aqueous cleavage of the Zn-O bond of Zn(OH)(H2O)2-OGa(OH)2(H2O) (a cluster model of an oxide of In, Ga, Zn or Sn, such as IGZO or ITO) by HF with H3O⁺, microsolvated by 3 additional H2O, c(preassociated etchant) = 1 mol/L, entering ligand first adds to the metal center
functional: r2SCAN-D4/SMD//B3LYP-D4
remark: this method missed its lab check; includes the metal's uptake of water; the metal may hold too few waters; forms with a further bridge, which can be much lower, were left out
Gibbs free energy of association of the separated reactants into the reactant complex at 25 °C: -70.6 kJ mol⁻¹
ΔG of TS1 for Zn-F bond formation at 25 °C with respect to the separate reactants: -46.7 kJ mol⁻¹
G(intermediate) − G(separated reactants) at 25 °C (bond intact, new non-aqua ligand on the metal): -71.2 kJ mol⁻¹
relative free energy of TS2 at 25 °C (Zn-O cleavage, separated reactants taken as zero): -56.3 kJ mol⁻¹
ΔG of the product complex vs. separated reactants (25 °C): -66.5 kJ mol⁻¹

hydrolytic Si–N scission mediated by aqueous H₂SO₄ in a Si(NH₂)₃-NH₂ cluster representing silicon nitride, 3 additional explicit water molecules, 1 M preassociated etchant, associative pathway
functional: LC-ωPBE-D3(BJ)/SMD//B3LYP-D4
remark: this method missed its lab check
Gibbs free energy of association of the separated reactants into the reactant complex at 25 °C: -50.7 kJ mol⁻¹
ΔG of TS1 for Si-O bond formation at 25 °C with respect to the separate reactants: -41.3 kJ mol⁻¹
Gibbs free energy of the first intermediate (adduct) relative to the separated reactants at 25 °C: -79.2 kJ mol⁻¹
relative free energy at 25 °C of the adduct formed as the second intermediate, with the sum of the isolated reactants set to zero: -107.9 kJ mol⁻¹
G(TS3, 2 H transfers) − ΣG(isolated reactants) at 25 °C: -102.9 kJ mol⁻¹
Int3 adduct free energy vs. free reactants (25 °C): -131.1 kJ mol⁻¹

aqueous Si–O scission in a Si(OSiH₃)F₂-OSiH₃ cluster used to model SiO₂ (H2O as the attacking species, F⁻ as the assisting anion), 3 additional explicit water molecules, 1 M etchant, associative mechanism
functional: ωB97M-V/SMD//B3LYP-D4
remark: this method missed its lab check
Gibbs free energy of association of the separated reactants into the reactant complex at 25 °C: 14.7 kJ mol⁻¹
ΔG of TS1 for Si-O bond formation at 25 °C with respect to the separate reactants: 41.3 kJ mol⁻¹
Gibbs free energy of the first intermediate (adduct) relative to the separated reactants at 25 °C: 4.1 kJ mol⁻¹
relative Gibbs energy of TS2 (hydrogen transfer, 25 °C, separated reactants as zero): 20.8 kJ mol⁻¹
relative free energy at 25 °C of the adduct formed as the second intermediate, with the sum of the isolated reactants set to zero: 8.2 kJ mol⁻¹
G_rel of the 3rd TS (Si–O bond scission with H transfer, T = 25 °C, zero at isolated reactants): 40.6 kJ mol⁻¹

the aqueous cleavage of the Si-N bond of Si(OH)3-NHSiH3 (a cluster model of silicon nitride) by OH⁻ with N(CH3)4⁺, 3 further explicit waters, etchant at 1 mol/L, its parts already together, associative path
functional: PBE0-D3(BJ)/SMD//B3LYP-D4
remark: this method missed its lab check
Gibbs free energy of association of the separated reactants into the reactant complex at 25 °C: -23.2 kJ mol⁻¹
ΔG of TS1 for Si-O bond formation at 25 °C with respect to the separate reactants: 34.6 kJ mol⁻¹
Gibbs free energy of the first intermediate (adduct) relative to the separated reactants at 25 °C: 5.5 kJ mol⁻¹
relative Gibbs energy of TS2 (hydrogen transfer, 25 °C, separated reactants as zero): 39.0 kJ mol⁻¹
relative free energy at 25 °C of the adduct formed as the second intermediate, with the sum of the isolated reactants set to zero: 31.7 kJ mol⁻¹
ΔG of the product complex vs. separated reactants (25 °C): -43.9 kJ mol⁻¹

aqueous-phase Si–C bond cleavage by H2O in a Si(OH)₂F-CH₃ cluster model of low-k organosilicate glass, 3 additional explicit water molecules, pure water, direct pathway without an adduct
functional: LC-ωPBE-D3(BJ)/SMD//B3LYP-D4
remark: this method missed its lab check
Gibbs free energy of association of the separated reactants into the reactant complex at 25 °C: 9.9 kJ mol⁻¹
Gibbs energy of the transition state relative to the separated reactants (Si-O forms, Si-C breaks and 3 H transfers, 25 °C): 184.3 kJ/mol
ΔG of the product complex vs. separated reactants (25 °C): -69.2 kJ mol⁻¹

Ge-H bond cleavage in GeH(SiH₃)(OH)-H (a cluster model of SiGe) by F⁻ in aqueous solution, 3 additional explicit water molecules, 1 M etchant, associative mechanism
functional: PBE0-D3(BJ)/SMD//B3LYP-D4
remark: this method missed its lab check
Gibbs free energy of association of the separated reactants into the reactant complex at 25 °C: 23.6 kJ mol⁻¹
Gibbs free energy of the first intermediate (adduct) relative to the separated reactants at 25 °C: 47.6 kJ mol⁻¹
ΔG of the second intermediate vs. separated reactants (bond broken, new group bound to the center, 25 °C): 136.0 kJ mol⁻¹
ΔG(separated reactants → H-transfer TS3) at 25 °C: 134.3 kJ mol⁻¹
ΔG of the product complex vs. separated reactants (25 °C): 38.0 kJ mol⁻¹

the aqueous cleavage of the Si-N bond of SiCl(OH)2-NHSiH3 (a cluster model of nitride with leftover Cl) by H3PO4, 3 further explicit waters, etchant at 1 mol/L, associative path
functional: LC-ωPBE-D3(BJ)/SMD//B3LYP-D4
remark: this method missed its lab check
Gibbs free energy of association of the separated reactants into the reactant complex at 25 °C: 18.8 kJ mol⁻¹
ΔG of TS1 for Si-O bond formation at 25 °C with respect to the separate reactants: 41.5 kJ mol⁻¹
Gibbs free energy of the first intermediate (adduct) relative to the separated reactants at 25 °C: 15.4 kJ mol⁻¹
Gibbs energy ΔG at 25 °C of transition state 2 (2 hydrogen transfers) referenced to infinitely separated reactants: 21.7 kJ mol⁻¹
relative free energy at 25 °C of the adduct formed as the second intermediate, with the sum of the isolated reactants set to zero: 2.0 kJ mol⁻¹
G_rel of the 3rd TS (Si-N bond-breaking step, T = 25 °C, zero at isolated reactants): 24.6 kJ mol⁻¹

aqueous cleavage of the Si-O bond of SiF2-O in the ring SiF2O(SiH2O) (a cluster model of strained SiO2) by water, associative mechanism, in pure water, 3 extra water molecules treated explicitly
functional: PBE0-D3(BJ)/SMD//B3LYP-D4
remark: this method missed its lab check
Gibbs free energy of association of the separated reactants into the reactant complex at 25 °C: 23.9 kJ mol⁻¹
Gibbs free energy of the first intermediate (adduct) relative to the separated reactants at 25 °C: -35.7 kJ mol⁻¹
relative free energy at 25 °C of the adduct formed as the second intermediate, with the sum of the isolated reactants set to zero: -42.8 kJ mol⁻¹
ΔG of the product complex vs. separated reactants (25 °C): -114.2 kJ mol⁻¹

cleavage of the Si–H bond in the Si(GeH₃)₂(OH)–H cluster model of SiGe by HF₂⁻ in aqueous solution, 3 additional explicit water molecules, 1 M etchant, associative mechanism
functional: ωB97M-V/C-PCM//B3LYP-D4
remark: this method missed its lab check
Gibbs free energy of association of the separated reactants into the reactant complex at 25 °C: 24.8 kJ mol⁻¹
ΔG of TS1 for Si-F bond formation at 25 °C with respect to the separate reactants: 46.8 kJ mol⁻¹
ΔG of the adduct intermediate with respect to the separate reactants at 25 °C: 29.1 kJ mol⁻¹
ΔG(separated reactants → TS2) at 25 °C (2 H transfers with Si–H bond breaking): 73.9 kJ mol⁻¹
ΔG of the product complex vs. separated reactants (25 °C): -64.7 kJ mol⁻¹

H₂PO₄⁻-promoted hydrolytic scission of the Si–N bond of the Si3N4 model cluster Si(NHSiH₃)₂F-NHSiH₃ in water, 3 additional explicit water molecules, 1 M etchant, associative mechanism
functional: PBE0-D3(BJ)/SMD//B3LYP-D4
remark: this method missed its lab check
Gibbs free energy of association of the separated reactants into the reactant complex at 25 °C: 24.1 kJ mol⁻¹
ΔG of TS1 for Si-O bond formation at 25 °C with respect to the separate reactants: 43.4 kJ mol⁻¹
Gibbs free energy of the first intermediate (adduct) relative to the separated reactants at 25 °C: 33.5 kJ mol⁻¹
relative Gibbs energy of TS2 (hydrogen transfer, 25 °C, separated reactants as zero): 38.9 kJ mol⁻¹
relative free energy at 25 °C of the adduct formed as the second intermediate, with the sum of the isolated reactants set to zero: 38.0 kJ mol⁻¹
ΔG(separated reactants → H-transfer TS3) at 25 °C: 39.4 kJ mol⁻¹

aqueous-phase Cl₂ oxidation of the Si(SiH₃)₂(OH)-SiH₃ cluster model of Si at its Si-Si bond, single-step oxidation in 1 M etchant, 3 extra water molecules treated explicitly
functional: LC-ωPBE-D3(BJ)/SMD//B3LYP-D4
remark: this method missed its lab check
Gibbs free energy of association of the separated reactants into the reactant complex at 25 °C: 15.2 kJ mol⁻¹
Gibbs energy of the transition state relative to the separated reactants (2 Si-Cl bonds form, Si-Si breaks and Cl-Cl breaks, 25 °C): 84.3 kJ/mol
ΔG of the product complex vs. separated reactants (25 °C): -390.0 kJ mol⁻¹

aqueous cleavage of the Si-O bond of Si(OSiH3)2(CH3)-OSiH3 (a cluster model of a low-k organosilicate) by water (helped by NH4⁺), 3 additional explicit water molecules, 1 M etchant, associative mechanism
functional: ωB97M-V/SMD//B3LYP-D4
remark: this method missed its lab check
Gibbs free energy of association of the separated reactants into the reactant complex at 25 °C: 34.6 kJ mol⁻¹
ΔG_TS1 vs. isolated reactants (Si–O bond making plus 2 H transfers, T = 25 °C): 119.9 kJ mol⁻¹
ΔG of the adduct intermediate with respect to the separate reactants at 25 °C: 105.6 kJ mol⁻¹
ΔG of the product complex vs. separated reactants (25 °C): 40.7 kJ mol⁻¹

the aqueous cleavage of the Si-Si bond of Si(OH)3-SiH3 (a cluster model of silicon) by NH3, 3 further explicit waters, etchant at 1 mol/L, associative path
functional: ωB97M-V/SMD//B3LYP-D4
remark: this method missed its lab check
Gibbs free energy of association of the separated reactants into the reactant complex at 25 °C: 11.7 kJ mol⁻¹
ΔG of TS1 for Si-N bond formation at 25 °C with respect to the separate reactants: 48.5 kJ mol⁻¹
Gibbs free energy of the first intermediate (adduct) relative to the separated reactants at 25 °C: 46.3 kJ mol⁻¹
Gibbs free energy of TS2 (Si–Si bond cleavage) relative to the separated reactants at 25 °C: 95.0 kJ mol⁻¹
ΔG of the second intermediate vs. separated reactants (bond broken, new group bound to the center, 25 °C): 76.2 kJ mol⁻¹
ΔG(separated reactants → H-transfer TS3) at 25 °C: 78.1 kJ mol⁻¹

wet-chemical oxidation by aqueous HO₂⁻ of the Ge-H bond in Ge(OH)₃-H, 3 additional explicit water molecules, 1 M etchant, stepwise oxidation
functional: LC-ωPBE-D3(BJ)/SMD//B3LYP-D4
remark: this method missed its lab check
Gibbs free energy of association of the separated reactants into the reactant complex at 25 °C: -0.9 kJ mol⁻¹
ΔG of TS1 for Ge-O bond formation at 25 °C with respect to the separate reactants: 24.5 kJ mol⁻¹
ΔG of the adduct intermediate with respect to the separate reactants at 25 °C: 7.0 kJ mol⁻¹
Gibbs energy at 25 °C of the 2nd TS (forming bond H–O, breaking bonds Ge–H and O–O) minus that of the separated reactants: 121.3 kJ mol⁻¹
ΔG of the product complex vs. separated reactants (25 °C): -371.6 kJ mol⁻¹

the aqueous cleavage of the Si-N bond of Si(NH2)-NH at a corner of the cage Si4(NH)6, whose other corners bear H (a cluster model of silicon nitride) by water, 3 further explicit waters, in pure water, associative path
functional: r2SCAN-D4/SMD//B3LYP-D4
remark: this method missed its lab check
Gibbs free energy of association of the separated reactants into the reactant complex at 25 °C: 2.2 kJ mol⁻¹
Gibbs free energy of the first transition state (Si-O bond formation and H transfer) relative to the separated reactants at 25 °C: 68.4 kJ mol⁻¹
ΔG of the adduct intermediate with respect to the separate reactants at 25 °C: 25.8 kJ mol⁻¹
relative free energy of TS2 at 25 °C (Si-N cleavage, separated reactants taken as zero): 33.9 kJ mol⁻¹
ΔG of the product complex vs. separated reactants (25 °C): -100.2 kJ mol⁻¹

rupture of the silicon–carbon bond of the low-k organosilicate model compound SiF₃-CH₃ by the HF₂⁻ anion in an aqueous medium, 2 additional explicit water molecules, 1 M etchant, associative mechanism
functional: DLPNO-CCSD(T)/CBS//B3LYP-D4 plus ωB97M-V/SMD solvation
remark: this method missed its lab check
Gibbs free energy of association of the separated reactants into the reactant complex at 25 °C: 28.7 kJ mol⁻¹
Gibbs free energy of the first transition state (Si-F bond formation and H transfer) relative to the separated reactants at 25 °C: 34.0 kJ mol⁻¹
Gibbs free energy of the first intermediate (adduct) relative to the separated reactants at 25 °C: 7.5 kJ mol⁻¹
relative free energy at 25 °C of the adduct formed as the second intermediate, with the sum of the isolated reactants set to zero: 50.6 kJ mol⁻¹
Gibbs energy of the third transition state relative to the separated reactants (Si-C breaks and H transfer, 25 °C): 127.5 kJ/mol
ΔG of the product complex vs. separated reactants (25 °C): -122.1 kJ mol⁻¹

the aqueous cleavage of the Si-H bond of Si(SiH3)3-H (a cluster model of silicon) by HF2⁻ with NH4⁺, 3 further explicit waters, etchant at 1 mol/L, its parts already together, associative path
functional: PBE0-D3(BJ)/SMD//B3LYP-D4
remark: this method missed its lab check
Gibbs free energy of association of the separated reactants into the reactant complex at 25 °C: 28.2 kJ mol⁻¹
ΔG of TS1 for Si-F bond formation at 25 °C with respect to the separate reactants: 86.6 kJ mol⁻¹
ΔG of the adduct intermediate with respect to the separate reactants at 25 °C: 72.9 kJ mol⁻¹
Gibbs free energy of TS2 (Si–H bond cleavage with H transfer) relative to the separated reactants at 25 °C: 87.2 kJ mol⁻¹
ΔG of the product complex vs. separated reactants (25 °C): -10.5 kJ mol⁻¹

the aqueous cleavage of the Si-N bond of Si(NH2)F2-NH2 (a cluster model of silicon nitride) by HF, 3 further explicit waters, etchant at 1 mol/L, associative path
functional: DLPNO-CCSD(T)/CBS//B3LYP-D4 plus ωB97M-V/SMD solvation
remark: this method missed its lab check
Gibbs free energy of association of the separated reactants into the reactant complex at 25 °C: 30.7 kJ mol⁻¹
Gibbs free energy of the first transition state (Si-O bond formation and H transfer) relative to the separated reactants at 25 °C: 40.7 kJ mol⁻¹
Gibbs free energy of the first intermediate (adduct) relative to the separated reactants at 25 °C: 17.8 kJ mol⁻¹
Gibbs energy ΔG at 25 °C of transition state 2 (2 hydrogen transfers) referenced to infinitely separated reactants: 30.5 kJ mol⁻¹
relative free energy at 25 °C of the adduct formed as the second intermediate, with the sum of the isolated reactants set to zero: -22.6 kJ mol⁻¹
G(TS3, 2 H transfers) − ΣG(isolated reactants) at 25 °C: -5.1 kJ mol⁻¹

Si(NHSiH₃)₂F-NHSiH₃ + 2 HF reaction in water (Si–N cleavage, silicon nitride cluster model), 3 additional explicit water molecules, 1 M preassociated etchant, associative pathway
functional: ωB97M-V/C-PCM//B3LYP-D4
remark: this method missed its lab check
Gibbs free energy of association of the separated reactants into the reactant complex at 25 °C: 44.5 kJ mol⁻¹
ΔG of TS1 for Si-F bond formation at 25 °C with respect to the separate reactants: 50.6 kJ mol⁻¹
Gibbs free energy of the first intermediate (adduct) relative to the separated reactants at 25 °C: -2.5 kJ mol⁻¹
relative free energy at 25 °C of the adduct formed as the second intermediate, with the sum of the isolated reactants set to zero: 8.2 kJ mol⁻¹
relative free energy of TS2 at 25 °C (Si-N cleavage, separated reactants taken as zero): 20.1 kJ mol⁻¹
ΔG of the product complex vs. separated reactants (25 °C): -58.1 kJ mol⁻¹

wet-etch step in which aqueous F⁻ breaks the Si-Ge bond of the SiGe cluster model SiH(GeH₃)(SiH₃)-GeH₃, 3 additional explicit water molecules, 1 M etchant, associative mechanism
functional: LC-ωPBE-D3(BJ)/SMD//B3LYP-D4
remark: this method missed its lab check
Gibbs free energy of association of the separated reactants into the reactant complex at 25 °C: 35.0 kJ mol⁻¹
ΔG of TS1 for Si-F bond formation at 25 °C with respect to the separate reactants: 69.8 kJ mol⁻¹
Gibbs free energy of the first intermediate (adduct) relative to the separated reactants at 25 °C: 65.5 kJ mol⁻¹
ΔG of the second intermediate vs. separated reactants (bond broken, new group bound to the center, 25 °C): 100.8 kJ mol⁻¹
G_rel of TS3 (Si–O formation + H transfer, 25 °C, zero at isolated reactants): 114.9 kJ mol⁻¹
ΔG of the product complex vs. separated reactants (25 °C): 13.2 kJ mol⁻¹

Si-O cleavage by aqueous HF/H₃PO₄ in a Si(OSiH₃)₂F-OSiH₃ cluster representing SiO₂, 3 additional explicit water molecules, 1 M preassociated etchant, associative pathway
functional: ωB97M-V/C-PCM//B3LYP-D4
remark: this method missed its lab check
Gibbs free energy of association of the separated reactants into the reactant complex at 25 °C: 40.6 kJ mol⁻¹
Gibbs free energy of the first transition state (Si-F bond formation and H transfer) relative to the separated reactants at 25 °C: 71.3 kJ mol⁻¹
Gibbs free energy of the first intermediate (adduct) relative to the separated reactants at 25 °C: 56.1 kJ mol⁻¹
relative free energy at 25 °C of the adduct formed as the second intermediate, with the sum of the isolated reactants set to zero: 59.3 kJ mol⁻¹
G_rel of the 3rd TS (Si-O bond-breaking step, T = 25 °C, zero at isolated reactants): 61.9 kJ mol⁻¹
ΔG of the product complex vs. separated reactants (25 °C): 41.2 kJ mol⁻¹

H₃PO₄-facilitated water attack on cluster-modeled SiO₂ (SiF₃-OSi(OH)₃) with Si-O bond rupture in an aqueous medium, 3 additional explicit water molecules, 1 M etchant, associative mechanism
functional: ωB97M-V/C-PCM//B3LYP-D4
remark: this method missed its lab check
Gibbs free energy of association of the separated reactants into the reactant complex at 25 °C: 15.9 kJ mol⁻¹
Gibbs free energy of the first intermediate (adduct) relative to the separated reactants at 25 °C: 16.8 kJ mol⁻¹
ΔG‡(TS2) with respect to the separated reactants for Si–O bond formation at 25 °C: 36.0 kJ mol⁻¹
relative free energy at 25 °C of the adduct formed as the second intermediate, with the sum of the isolated reactants set to zero: 21.5 kJ mol⁻¹
Int3 adduct free energy vs. free reactants (25 °C): 40.4 kJ mol⁻¹
ΔG(TS4) vs. separated reactants (Si–O cleavage, 25 °C): 48.9 kJ mol⁻¹

the aqueous cleavage of the Si-N bond of Si(NH2)2F-NHSiH3 (a cluster model of silicon nitride) by OH⁻, 4 further explicit waters, etchant at 1 mol/L, associative path
functional: ωB97M-V/C-PCM//B3LYP-D4
remark: this method missed its lab check
Gibbs free energy of association of the separated reactants into the reactant complex at 25 °C: 32.4 kJ mol⁻¹
ΔG of TS1 for Si-O bond formation at 25 °C with respect to the separate reactants: 58.7 kJ mol⁻¹
Gibbs free energy of the first intermediate (adduct) relative to the separated reactants at 25 °C: -10.0 kJ mol⁻¹
relative Gibbs energy of TS2 (hydrogen transfer, 25 °C, separated reactants as zero): 24.6 kJ mol⁻¹
relative free energy at 25 °C of the adduct formed as the second intermediate, with the sum of the isolated reactants set to zero: 25.9 kJ mol⁻¹
ΔG of the product complex vs. separated reactants (25 °C): -24.4 kJ mol⁻¹

the aqueous cleavage of the Si-F bond of Si(OH)F2-F by water, 3 further explicit waters, in pure water, associative path
functional: LC-ωPBE-D3(BJ)/SMD//B3LYP-D4
remark: this method missed its lab check
Gibbs free energy of association of the separated reactants into the reactant complex at 25 °C: 9.4 kJ mol⁻¹
ΔG of TS1 for Si-O bond formation at 25 °C with respect to the separate reactants: 27.1 kJ mol⁻¹
Gibbs free energy of the first intermediate (adduct) relative to the separated reactants at 25 °C: 2.9 kJ mol⁻¹
relative free energy at 25 °C of the adduct formed as the second intermediate, with the sum of the isolated reactants set to zero: 6.9 kJ mol⁻¹
G_rel of the 3rd TS (Si-F bond-breaking step, T = 25 °C, zero at isolated reactants): 31.9 kJ mol⁻¹
ΔG of the product complex vs. separated reactants (25 °C): 8.1 kJ mol⁻¹